Computed values

According to DFT (r2SCAN), YInGa2S6 (space group C2/c) has a bulk/shear modulus ratio of 2.42, a longitudinal sound velocity of 5.19 km/s, a transverse acoustic velocity of 2.68 km/s, a mean acoustic wave velocity of 3.00 km/s, a Debye temperature of 315 K and a κ_min of 0.73 W/(m K). According to DFT (r2SCAN), MnPt9Ga2 (space group P4/mmm) (remark: metallic, and in good metals electrons carry most of the heat) has a bulk/shear modulus ratio of 3.09, a longitudinal sound velocity of 4.31 km/s, a transverse acoustic velocity of 2.05 km/s, a mean acoustic wave velocity of 2.31 km/s, a Debye temperature of 279 K and a κ_min of 0.77 W/(m K). According to DFT (r2SCAN), Sc2NiGa3 (space group Cm) (remark: metallic, and in good metals electrons carry most of the heat) has a bulk/shear modulus ratio of 1.72, a longitudinal sound velocity of 5.52 km/s, a transverse acoustic velocity of 3.16 km/s, a mean acoustic wave velocity of 3.51 km/s, a Debye temperature of 409 K and a κ_min of 1.0 W/(m K). According to DFT (r2SCAN), LiNb3O8 (lithium triniobate) (space group P2_1/c) has a bulk/shear modulus ratio of 1.74, a longitudinal sound velocity of 6.14 km/s, a transverse acoustic velocity of 3.51 km/s, a mean acoustic wave velocity of 3.90 km/s, a Debye temperature of 514 K and a κ_min of 1.4 W/(m K).